{"compound": "low-density amorphous structure of InGaZnO4 at 4.75 grams per cubic centimetre", "system": "In atom (bonded to 5 O at 2.06 to 2.20 Å), undefected host, quenched structure no. 5", "method": "r²SCAN with semicore states", "remark": "such values missed their lab check, which had only other elements; a learned potential made the glass; the sign means little, as η is near 1", "¹¹⁵In quadrupolar coupling constant C_Q [MHz]": 196}